First-principles data

Cd$_{3}$HgTl$_{4}$Cl$_{4}$ (I$\bar{4}$2m, no. 121), (001) plane strained biaxially by +2.4%
functional: DFT (r2SCAN)
volume: 31 A^3/atom

CoAgInSe$_{3}$ (Cm, no. 8)
functional: hybrid DFT (HSE06)
remark: not the ground state
volume: 26 A^3/atom

Mn$_{2}$CoGe (F$\bar{4}$3m, no. 216), (001) plane strained biaxially by -2%
functional: DFT (LDA)
volume: 11 A^3/atom

HfTiP (P-62m)
functional: WC
volume: 16 A^3/atom

BaMgAsBr (P4/nmm), -2% biaxial strain in the (110) plane
functional: PET-OMAD-S (machine-learned potential)
volume: 28 A^3/atom

In2Al2PAs3 (P-4m2)
functional: DFT (PBEsol)
volume: 25 A^3/atom

Sc$_{2}$O (P6$_{3}$mc, no. 186)
functional: MACE-MPA-0 (machine-learned potential)
volume: 16 A^3/atom

In$_{2}$SiO (R$\bar{3}$m, no. 166)
functional: AM05
volume: 19 A^3/atom

Nb6Cu3Ag (Amm2)
functional: PET-OMat-S (machine-learned potential)
volume: 17 A^3/atom

CuMgZnAlTe4 (I-4)
functional: MACE-MPA-0 (machine-learned potential)
volume: 30 A^3/atom

InGa (P$\bar{6}$m2, no. 187)
functional: MACE-MPA-0 (machine-learned potential)
volume: 23 A^3/atom

Ga$_{2}$AlN$_{2}$P (Imm2, no. 44), (001) plane strained biaxially by +0.8%
functional: PET-MAD-S 1.6 (machine-learned potential)
volume: 14 A^3/atom